{"compound": "NbRuAgAl", "space_group": "F-43m", "method": "PET-OMAD-S (machine-learned potential)", "bulk elastic modulus [GPa]": 176}
{"compound": "ordered Sr0.5Ca0.5RuO3", "space_group": "I-42m", "system": "-0.8% (001) biaxial strain", "method": "PBEsol", "net spin moment [μ_B/atom]": 0.3}
{"compound": "SrHfO3", "space_group": "Imma", "system": "under uniaxial strain of +1% in the [100] direction", "method": "PBEsol", "total energy per atom referenced to zero strain [meV per atom]": 0.937, "σ_uniaxial (tensile > 0) [GPa]": 2.420}
{"compound": "ordered Hf0.5Zr0.5O2", "space_group": "Pban", "method": "HSE06@PBE", "calculated electronic band gap [eV]": 6.3}
{"compound": "InSc3N4", "space_group": "P-6m2", "method": "PET-MAD-S 1.6 (machine-learned potential)", "lowest zone-centre optic mode frequency (negative when imaginary) [cm-1]": 138.4}
{"compound": "PdCu5Sn6", "space_group": "P-3m1", "method": "AM05", "cell volume per atom [Å³ per atom]": 18}
{"compound": "CaSn2CdO4", "space_group": "Pm", "system": "P = 1.5 GPa", "method": "LDA", "effective mass of electrons [m_0]": 0.49}
{"compound": "PbSi7C8", "space_group": "R3m", "method": "PET-OMAD-S (machine-learned potential)", "lowest zone-centre optic mode frequency (negative when imaginary) [cm-1]": 54.72}